Simulation summary

compound  system  theory  remark  closest nonbonded contact between adsorbate S and surface H [Å]  largest change in sulfur-oxygen bond length on adsorption [Å]  largest change in sulfur-chlorine bond length on adsorption [Å]
SOCl2 on a Si(100)-(2×1) slab whose dimer atoms each carry one H  coverage 0.85 per nm², intact  r2SCAN+rVV10  at best metastable, as a reacted form is lower in r2SCAN+rVV10  2.76  0.005  0.003